[r²SCAN+rVV10 with HSE06 band edges] Pm-3m SrTiO3(110) on F-43m ZnSe(110): valence offset (film less substrate) = -2.52 eV, conduction offset (film less substrate) = -1.53 eV
[r²SCAN+rVV10] YOF(0001) (R-3m) covered by Ti2O(0001) (P-3m1) (remark: this method failed a lab check: work of separation): work of separation = 0.979 J/m²
[HSE06 + SOC] Ga0.4375In0.5625As/In0.5625Al0.4375As0.8125Sb0.1875 heterostructure, pseudomorphic on InP(001): electron barrier from the first layer into the second = 0.474 eV, hole barrier from the first layer into the second = -0.0473 eV, calculated first layer's gap = 0.601 eV, calculated second layer's gap = 1.03 eV
[r²SCAN+rVV10] NbB2(10-11) (P6/mmm) covered by Li(110) (Im-3m): work of separation = 2.21 J/m², shortest distance across = 2.22 Å, contact potential = -1.22 eV
[r2SCAN] Ir2Zr2Ca(101) (I4/mmm): work function = 2.83 eV
[r²SCAN+rVV10 with HSE06 band edges] Re(0001) (P6_3/mmc)/Ga2O3(01-12) (R-3c) Schottky contact, coincidence cell 2 (remark: this method failed a lab check: a barrier's change between two metals on one substrate): electron barrier = 0.773 eV, hole barrier = 3.86 eV
[r²SCAN+rVV10 with HSE06 band edges] P21/m Ir4Si5(001) on P2/c YTaO4(010) (remark: this method failed a lab check: a barrier's change between two metals on one substrate): electron barrier = 0.880 eV, hole barrier = 4.75 eV
[r²SCAN+rVV10] BaHCl(101) (P4/nmm) covered by Nb5Se4(110) (I4/m): shortest distance across = 1.93 Å, interface dipole = 0.0812 eV
[r²SCAN+rVV10] bilayer Pd3Pb2Te2 (remark: this method failed a lab check: normal stiffness): normal stiffness = 79.7 GPa/nm
[HSE06 + SOC] GaN/In0.0625Al0.8125Ga0.125N heterostructure, pseudomorphic on GaN(10−10) (remark: this method failed a lab check: barrier for holes): hole barrier from the first layer into the second = 0.465 eV
[r²SCAN+rVV10] CuGaSe2(110) (I-42d) covered by TaSi2(10-10) (P6_422): shortest distance across = 2.25 Å, interface dipole = -0.894 eV
[r²SCAN+rVV10] V2O5(001) (P2_1/m) covered by ScPt(110) (Pm-3m) (remark: this method failed a lab check: work of separation): work of separation = 2.58 J/m²
[r²SCAN+rVV10] ZnTe(110) (F-43m) covered by GaSb(110) (F-43m): work of separation = 1.07 J/m², shortest distance across = 2.59 Å, interface dipole = -0.0324 eV
[r²SCAN+rVV10] SrS(100) (Fm-3m) covered by ScGe2(010) (Cmcm) (remark: this method failed a lab check: work of separation): work of separation = 0.719 J/m²
[r²SCAN+rVV10] La2O3(01-11) (P-3m1) covered by Pt(110) (Fm-3m) (remark: this method failed a lab check: work of separation): work of separation = 1.59 J/m²
[r2SCAN] Y2N (R-3m): volume = 21.2 Å³ per atom
[r²SCAN+rVV10] W(111) (Im-3m) covered by NbIr(100) (P4/mmm), coincidence cell 3: work of separation = 6.06 J/m², shortest distance across = 2.50 Å, contact potential = 0.425 eV
[r²SCAN+rVV10] Rb2HgO2(110) (I4/mmm) covered by AuBr(001) (P4_2/ncm), coincidence cell 3: work of separation = 0.241 J/m², shortest distance across = 3.13 Å, interface dipole = 0.356 eV
[r²SCAN+rVV10] CsPbBr3(100) (Pm-3m) covered by PtS2(0001) (P-3m1): work of separation = 0.301 J/m², shortest distance across = 3.30 Å, interface dipole = -0.0353 eV
[r²SCAN+rVV10 with HSE06 band edges] 2D heterostructure InSe/MoSe2 (remark: this method failed a lab check: barrier for holes): hole barrier from the lower sheet into the upper = 0.820 eV
[r²SCAN+rVV10 with HSE06 band edges] MgAs4(101) (P4_12_12)/GaAs(100) (F-43m), coincidence cell 2: valence offset (film less substrate) = -0.572 eV, conduction offset (film less substrate) = -0.475 eV
[a dielectric-dependent hybrid + SOC] KNb0.5Ta0.5O3/PbSnO3 heterostructure, pseudomorphic on KNb0.5Ta0.5O3(001): hole barrier from the first layer into the second = -0.483 eV, calculated first layer's gap = 3.29 eV, calculated second layer's gap = 3.18 eV
[r²SCAN+rVV10 with HSE06 band edges] MoO3(100) (Pnma)/CaMg2N2(0001) (P-3m1): valence offset (film less substrate) = -3.17 eV, conduction offset (film less substrate) = -3.27 eV
[r²SCAN+rVV10 with HSE06 band edges] K(110) on La2O3(0001) (A-type sesquioxide structure): electron barrier = 0.737 eV